Computed values

Q: What does WC give for TaNb (space group Cmmm) (same cell size and shape as TaMo)?
A: The electronic DOS g(EF) is 1.289 states/eV per atom and the ⟨vF⟩ is 5.774 10⁵ m/s.

Task: estimate the DFT-PBE result for Ba2HgFeS4 (space group P4/mmm).
Answer: electronic DOS g(EF) 0.313 states/eV per atom, spin polarisation in the vicinity of the Fermi level -75.60 % and maximum site-projected spin moment 2.856 Bohr magnetons

Q: What does DFT-PBEsol give for Pb₂BiPO₆ (space group P4/mmm)?
A: The electronic DOS g(EF) is 0.158 states/eV per atom.

Task: estimate the DFT-PBEsol result for Ba₂TiRuO₆ (space group P4/mmm).
Answer: electronic DOS g(EF) 0.393 states/eV per atom

Task: estimate the revPBE result for NaCl-type HfC.
Answer: electronic DOS g(EF) 0.147 states/eV per atom

Q: What does DFT (LDA) give for Ni₂SiAs (space group Pmn2₁) (same cell size and shape as Ni₂GaAs) (remark: doubtful)?
A: The electronic DOS g(EF) is 0.417 states/eV per atom.

Q: What does r²SCAN+rVV10 give for Ti₂TaNbSi₂Ge₂ (space group Pmm2) (+2% equibiaxial strain in (010))?
A: The electronic DOS g(EF) is 0.428 states/eV per atom.

Q: What does rev-vdW-DF2 give for TiMoSe₄ (space group P6̄m2) (at 6 GPa)?
A: The electronic DOS g(EF) is 0.284 states/eV per atom.

Q: What does DFT-PBE give for rocksalt ScP (space group Fm3̄m)?
A: The electronic DOS g(EF) is 0.127 states/eV per atom, the shear modulus (VRH average) is 63.73 GPa, the aggregate Young's modulus Y (VRH) is 157.0 GPa, the elastic modulus C11 is 219.1 GPa, the elastic modulus C12 is 36.96 GPa and the elastic modulus C44 is 50.02 GPa.

Task: estimate the DFT-PBE result for VTaNbC₃ (space group P3m1).
Answer: electronic DOS g(EF) 0.397 states/eV per atom

Task: estimate the DFT-r2SCAN result for Ta₃NbC₄ (space group Pm3̄m) (+2.4% equibiaxial strain in (001)).
Answer: electronic DOS g(EF) 0.332 states/eV per atom

Q: What does DFT-PBE give for Mg₆LaPd (space group Amm2) (at 1.5 GPa) (remark: doubtful)?
A: The electronic DOS g(EF) is 0.665 states/eV per atom.

Task: estimate the DFT-PBEsol result for WSiC₂ (space group P3m1) (under biaxial strain of -3.6% in the (0001) plane, other dimensions fixed).
Answer: electronic DOS g(EF) 0.301 states/eV per atom, ⟨vF⟩ 4.424 10⁵ m/s, strain-induced change in total energy 55.38 meV atom⁻¹ and average in-plane normal stress (+ tensile, − compressive) -22.88 GPa

Q: What does r²SCAN+rVV10 give for MgSiN₂ (space group P6̄m2)?
A: The electronic DOS g(EF) is 0.610 states/eV per atom and the ⟨vF⟩ is 1.667 10⁵ m/s.

Q: What does DFT (LDA) give for In₂SbBi (space group P4mm) (at 6 GPa)?
A: The electronic DOS g(EF) is 0.390 states/eV per atom and the ⟨vF⟩ is 7.280 10⁵ m/s.

Q: What does DFT-PBEsol give for IrPd₃ (space group P6̄m2) (same cell size and shape as IrRh₃)?
A: The electronic DOS g(EF) is 1.625 states/eV per atom.